- NO* on Si-terminated tetragonal MoSi2(112), simulation cell of 1.24 nm² in the surface plane: rev-vdW-DF2 (remark: the surface itself rearranges; at best metastable in rev-vdW-DF2; a forced packing, past saturation) work function for an areal density of 10.5 adsorbates per nm² 6.09 eV, q_Bader per adsorbate (average, 10.5 nm⁻²) -2.19 e
- adlayer of C6H6 on Si-terminated TiSi2(111) in the C54 phase, simulation cell of 1.82 nm² in the surface plane: rev-vdW-DF2 work function for an areal density of 0.6 adsorbates per nm² 4.47 eV, q_Bader per adsorbate (average, 0.6 nm⁻²) 0.02 e, work function for an areal density of 1.1 adsorbates per nm² 4.39 eV, q_Bader per adsorbate (average, 1.1 nm⁻²) 0.00 e, work function for an areal density of 1.7 adsorbates per nm² 4.35 eV, q_Bader per adsorbate (average, 1.7 nm⁻²) -0.01 e
- adlayer of Cp on Si-terminated MnP-type RhSi(011) (axes b < a < c), simulation cell of 1.58 nm² in the surface plane: rev-vdW-DF2 work function for an areal density of 0.6 adsorbates per nm² 4.55 eV, q_Bader per adsorbate (average, 0.6 nm⁻²) -0.48 e, work function for an areal density of 1.3 adsorbates per nm² 4.40 eV, q_Bader per adsorbate (average, 1.3 nm⁻²) -0.84 e, work function for an areal density of 1.9 adsorbates per nm² 4.29 eV, q_Bader per adsorbate (average, 1.9 nm⁻²) -0.97 e
- Os (P63/mmc), free-standing 2.38 nm thick (0001) film, 11 atomic layers: r²SCAN (remark: this method missed its lab check on elements' work functions) work function 5.36 eV
- bare Pd(110), 0.86 nm² cell: r²SCAN+rVV10 (remark: its electronic state is in doubt; r2SCAN+rVV10's magnetism here may be an artefact) work function Φ 4.75 eV
- acetylacetonate adsorbates on iridium (211), 1.82 nm² cell, acac: acetylacetonate: rev-vdW-DF2 work function for an areal density of 2.2 adsorbates per nm² 3.94 eV, q_Bader per adsorbate (average, 2.2 nm⁻²) -0.58 e, work function for an areal density of 2.7 adsorbates per nm² 3.81 eV, q_Bader per adsorbate (average, 2.7 nm⁻²) -0.53 e, work function for an areal density of 4.4 adsorbates per nm² 3.78 eV, q_Bader per adsorbate (average, 4.4 nm⁻²) -0.45 e
- adlayer of dmbd on Al-terminated RuAl(100), 1.61 nm² cell, dmbd: 2,3-dimethylbutadiene: rev-vdW-DF2 (remark: at best metastable in rev-vdW-DF2; a forced packing, past saturation) work function for an areal density of 5.0 adsorbates per nm² 4.18 eV, q_Bader per adsorbate (average, 5.0 nm⁻²) -1.41 e
- an adlayer of CH2CHCH2 on Si-terminated IrSi(011) (axes b < a < c), 1.57 nm² cell: rev-vdW-DF2 work function for an areal density of 7.0 adsorbates per nm² 4.36 eV, q_Bader per adsorbate (average, 7.0 nm⁻²) -0.51 e, work function for an areal density of 7.6 adsorbates per nm² 4.34 eV, q_Bader per adsorbate (average, 7.6 nm⁻²) -0.50 e
- adlayer of vtms on Cu(111), 1.41 nm² cell, vtms: vinyltrimethylsilane, SiC5H12: rev-vdW-DF2 work function for an areal density of 0.7 adsorbates per nm² 4.39 eV, q_Bader per adsorbate (average, 0.7 nm⁻²) -0.07 e, work function for an areal density of 1.4 adsorbates per nm² 4.02 eV, q_Bader per adsorbate (average, 1.4 nm⁻²) -0.09 e, work function for an areal density of 2.1 adsorbates per nm² 3.79 eV, q_Bader per adsorbate (average, 2.1 nm⁻²) -0.12 e
- Si-terminated Mo3Si(110) with an adlayer of O atoms, simulation cell of 1.35 nm² in the surface plane: rev-vdW-DF2 (remark: the surface itself rearranges) work function for an areal density of 20.7 adsorbates per nm² 7.02 eV, q_Bader per adsorbate (average, 20.7 nm⁻²) -1.32 e
- Rh on Au(110) in pseudomorphic registry, 1 monolayer: r²SCAN+rVV10 work function Φ 4.52 eV, nearest-neighbor distance from the first layer to substrate Au 2.67 angstrom, Bader charge per atom in the first layer 0.14 e, magnitude of the topmost atomic layer's Hirshfeld magnetic moment per atom (spin only) 1.14 μ_B, surface-layer d-band centre with respect to the Fermi level -1.44 eV
- one Au atom on free-standing graphene with a divacancy, where it lands, in a periodic sheet of 70 atoms: r²SCAN+rVV10 electron work function at the surface on the atom's side 4.76 eV
- one Mn atom on free-standing graphene with a four-atom vacancy (one C plus its three nearest neighbours removed) whose 6 rim atoms each carry one H, initial adsorption site, periodic layer of 74 atoms per supercell: r²SCAN+rVV10 electron work function at the surface on the atom's side 4.25 eV
- SiH overlayer on Ru(10-15), simulation cell of 1.35 nm² in the surface plane: rev-vdW-DF2 work function for an areal density of 10.3 adsorbates per nm² 4.66 eV, q_Bader per adsorbate (average, 10.3 nm⁻²) 0.40 e, work function for an areal density of 11.8 adsorbates per nm² 4.49 eV, q_Bader per adsorbate (average, 11.8 nm⁻²) 0.42 e, work function for an areal density of 13.3 adsorbates per nm² 4.41 eV, q_Bader per adsorbate (average, 13.3 nm⁻²) 0.43 e
- Al3Sc(111) (Al/Sc-terminated) with an acac adlayer, 2.03 nm² cell, acac: acetylacetonate: rev-vdW-DF2 work function for an areal density of 3.9 adsorbates per nm² 2.66 eV, q_Bader per adsorbate (average, 3.9 nm⁻²) -1.47 e
- pseudomorphic Pd on Zn(0001), 2 monolayers: r²SCAN+rVV10 work function Φ 5.55 eV, nearest-neighbor distance from the first layer to substrate Zn 2.62 angstrom, Bader charge per atom in the first layer -0.13 e, magnitude of the topmost atomic layer's Hirshfeld magnetic moment per atom (spin only) 0.00 μ_B, surface-layer d-band centre with respect to the Fermi level -2.05 eV
- one Pt atom on free-standing graphene with a single C vacancy, at 4% biaxial tension, where it lands, in a periodic sheet of 71 atoms: r²SCAN+rVV10 electron work function at the surface on the atom's side 4.34 eV
- initially clean NiAl(110) after adsorption of 1.1 H atoms per nm², lateral cell area of 0.92 nm²: r²SCAN+rVV10 (remark: this method missed its lab check on level shifts) work function Φ 4.82 eV, ΔΦ relative to the unmodified surface -0.06 eV
- bare W(110), full inhibitor layer of dichlorodimethylsilane (bound by SiMe2Cl2 → SiC2H6* + 2 Cl*), 1.48 nm² cell, 2.0 molecules per nm²: r²SCAN+rVV10 (remark: its electronic state is in doubt) work function Φ 4.00 eV
- pseudomorphic Fe/TiN(111) with 1.0 ML of O substituting for the next N layer, 3 ML film: r²SCAN+rVV10 (remark: an idealized termination) work function Φ 3.99 eV, nearest-neighbor distance from the first layer to substrate O 1.94 angstrom, Bader charge per atom in the first layer 0.36 e, magnitude of the topmost atomic layer's Hirshfeld magnetic moment per atom (spin only) 3.17 μ_B, surface-layer d-band centre with respect to the Fermi level -1.33 eV
- cyclopentadienyl on CoSi2(110) with mixed Co–Si termination, simulation cell of 1.21 nm² in the surface plane: rev-vdW-DF2 work function for an areal density of 3.3 adsorbates per nm² 3.71 eV, q_Bader per adsorbate (average, 3.3 nm⁻²) -1.41 e, work function for an areal density of 4.1 adsorbates per nm² 4.19 eV, q_Bader per adsorbate (average, 4.1 nm⁻²) -0.84 e
- one Fe atom on a free-standing graphene membrane with a H-terminated nanopore made by removing one six-membered ring, with 6 rim atoms bearing one H each, initial adsorption site, periodic layer of 72 atoms per supercell: r²SCAN+rVV10 electron work function at the surface on the atom's side 4.12 eV
- atomic I adlayer on Si-terminated HfSi(210) (b < c < a), simulation cell of 1.07 nm² in the surface plane: rev-vdW-DF2 (remark: at best metastable in rev-vdW-DF2) work function for an areal density of 8.4 adsorbates per nm² 4.96 eV, q_Bader per adsorbate (average, 8.4 nm⁻²) -0.39 e
- Rh (rhodium metal) (Fm-3m), unsupported (110) film with a thickness of 1.21 nm, made, slab of 9 atomic layers, ordered Cl adlayer (9.8 atoms/nm²) on the top surface: PBEsol on rescaled r²SCAN geometries (remark: this method missed its lab check on elements' work functions) (Φ_top + Φ_bottom)/2 4.91 eV
- pseudomorphic Pt film on the bare Ti-terminated TiN(111) surface, 3 ML film: r²SCAN+rVV10 (remark: the slab's magnetism may be an artefact) work function Φ 5.68 eV, nearest-neighbor distance from the first layer to substrate Ti 2.67 angstrom, Bader charge per atom in the first layer -0.67 e, magnitude of the topmost atomic layer's Hirshfeld magnetic moment per atom (spin only) 0.44 μ_B, surface-layer d-band centre with respect to the Fermi level -2.04 eV
- TaP (tantalum phosphide) (I41md), unsupported (001) film with a thickness of 0.57 nm, made, 4 atomic layers thick, inequivalent surfaces, Ta termination on top: r²SCAN (remark: this method missed its lab check on elements' work functions; magnetic here, unlike the bulk, perhaps spuriously) (Φ_top + Φ_bottom)/2 4.83 eV
- pristine TiN(100), inhibitor layer of pyrrole (bound by pyrrole → C4H4N* + ½ H2), supercell area 1.78 nm², surface density 0.6 molecules per nm²: r²SCAN+rVV10 work function Φ 3.14 eV
- an adlayer of CuCp on Al-terminated θ-CuAl2(001), 1.83 nm² cell: rev-vdW-DF2 work function for an areal density of 3.3 adsorbates per nm² 4.13 eV, q_Bader per adsorbate (average, 3.3 nm⁻²) -1.33 e
- F-covered Mo(100) at a coverage of 30.3 F atoms/nm², starting from the clean surface, lateral cell area of 0.79 nm²: rev-vdW-DF2//r²SCAN+rVV10 (remark: a rebuilt layer, which a real surface needn't reach; its electronic state is in doubt; r2SCAN+rVV10 missed its lab check on level shifts; r2SCAN+rVV10's magnetism here may be an artefact) work function Φ 6.34 eV, ΔΦ relative to the unmodified surface 1.99 eV
- initially bare Ni(110), after adsorbing 5.9 H per nm², 0.68 nm² cell: rev-vdW-DF2//r²SCAN+rVV10 (remark: its electronic state is in doubt; r2SCAN+rVV10 missed its lab check on level shifts) work function Φ 4.85 eV, ΔΦ relative to the unmodified surface 0.06 eV
- adsorbed layer of I atoms on Si-terminated tetragonal WSi2(112), simulation cell of 1.24 nm² in the surface plane: rev-vdW-DF2 work function for an areal density of 4.8 adsorbates per nm² 5.30 eV, q_Bader per adsorbate (average, 4.8 nm⁻²) -0.42 e
- CO adsorbed on Co/Si-terminated CoSi(100), simulation cell of 1.17 nm² in the surface plane: rev-vdW-DF2 (remark: at best metastable in rev-vdW-DF2; a forced packing, past saturation) work function for an areal density of 14.5 adsorbates per nm² 5.98 eV, q_Bader per adsorbate (average, 14.5 nm⁻²) -0.36 e